DFT results

formula & system & functional & remark & initial-state energy relative to an isolated neutral dangling bond, gas-phase H2 and a hole at the valence-band maximum of Si0.75Ge0.25 [eV] & E(TS) − E(neutral DB) − E(H2, gas) − E(hole at Si0.75Ge0.25 VBM) [eV] & final-state energy E_FS measured from the separated neutral dangling bond, gas-phase H2 and hole at the top of the Si0.75Ge0.25 valence band [eV] \\
\hline
a Ge dangling bond (backed by three Si) near the interface of SiO2 on relaxed Si0.75Ge0.25(001) & 0.5 Å into the Si0.75Ge0.25 from interface 2, total charge +1, reaction: Ge-H + H on an anion → bare Ge + H2 & HISS & one path at one site in one model; may include a change elsewhere in the stack; the same calculation in HSE06 missed its lab check & -0.28 & 0.48 & 0.12 \\